DFT results

trigonal platinum zirconium selenide Pt2ZrSe6 (P-31m, trigonal) | r²SCAN+rVV10 | density 7.31 g/cm³ | energy above competing phases 97 meV/atom | cohesive energy 4.55 eV/atom
tetragonal thorium carbide ThC2 (I4/mmm, tetragonal) | vdW-DF3-opt2 | density 9.34 g/cm³ | energy above competing phases 21 meV/atom | states at Fermi level 0.46 per eV per atom; vs experiment: ThC2 (monoclinic, C2/c): density = 8.96 g/cm³
ScH3 (Fm-3m) | r2SCAN meta-GGA | density 2.98 g/cm³ | energy above competing phases 114 meV/atom | cohesive energy 3.25 eV/atom | states at Fermi level 0.19 per eV per atom
Mg2NiH4 (Fddd) | r2SCAN meta-GGA | density 2.88 g/cm³ | energy above competing phases 145 meV/atom | cohesive energy 2.64 eV/atom; vs experiment: Mg2NiH4 (C2/c): density = 2.72 g/cm³
CuHf2Te6 (Pm) | r²SCAN+rVV10 | density 8.17 g/cm³ | energy above competing phases 56 meV/atom | cohesive energy 4.24 eV/atom | states at Fermi level 0.14 per eV per atom
rhombohedral Ba2SbCl (R-3m, rhombohedral) | r²SCAN+rVV10 | density 4.61 g/cm³ | energy above competing phases 76 meV/atom | cohesive energy 4.07 eV/atom
tetragonal Tl2BrF (I-4m2, tetragonal) | rev-vdW-DF2 | density 7.20 g/cm³
cubic Rb2SiF6 (Fm-3m, cubic) | r²SCAN+rVV10 | density 3.64 g/cm³ | energy above competing phases -83 meV/atom | cohesive energy 4.77 eV/atom; vs experiment: density = 3.332 g/cm³ (293 K)
monoclinic mercury zinc chromium oxide HgZnCr2O8 (C2/m, monoclinic) | r²SCAN+rVV10 | density 5.26 g/cm³ | energy above competing phases 1 meV/atom | cohesive energy 4.31 eV/atom
rhombohedral cesium gadolinium sulfide CsGdS2 (R-3m, rhombohedral) | r²SCAN+rVV10 | density 5.02 g/cm³ | energy above competing phases -162 meV/atom | cohesive energy 4.94 eV/atom
monoclinic La-Lu-Ru-Rh compound LaLu5Ru2Rh2 (Cm, monoclinic) | r2SCAN meta-GGA | density 10.37 g/cm³ | energy above competing phases 101 meV/atom | cohesive energy 5.46 eV/atom | states at Fermi level 0.45 per eV per atom
hexagonal gold gallium antimonide Au3GaSb2 (P-62m, hexagonal) | r²SCAN+rVV10 | density 11.45 g/cm³ | energy above competing phases 74 meV/atom | cohesive energy 3.37 eV/atom | states at Fermi level 0.33 per eV per atom
B31 MnP | r2SCAN meta-GGA | density 5.78 g/cm³ | energy above competing phases -54 meV/atom | cohesive energy 3.87 eV/atom | states at Fermi level 0.47 per eV per atom; vs experiment: density = 5.776 g/cm³ (X-ray)
Li2HfTeO6 (R3) | r2SCAN meta-GGA | density 6.52 g/cm³ | cohesive energy 5.21 eV/atom
InBi (P4/nmm) | DFT-LDA | density 9.44 g/cm³ | states at Fermi level 0.20 per eV per atom
Sn3S2Br2 (C2/m) | r²SCAN+rVV10 | density 4.86 g/cm³ | energy above competing phases 40 meV/atom | cohesive energy 3.40 eV/atom